Computed values

Calculations on the (221) surface of tetragonal Fe3Co intermetallic (P4/mmm) with r²SCAN yield a surface energy per unit area of 2.80 J/m^2.

With r²SCAN+rVV10, we obtain for the (11-26) surface of Ba3Cu4P2 (P-3m1) a surface energy per unit area of 0.80 J/m^2.

With r²SCAN, we obtain for the (0001) surface of Gd4Bi2O9 (P-3m1) a surface energy per unit area of 0.31 J/m^2.

Calculations on the (100) surface of cubic Mn2HfAl intermetallic (Fm-3m) with r²SCAN yield a surface energy per unit area of 1.71 J/m^2.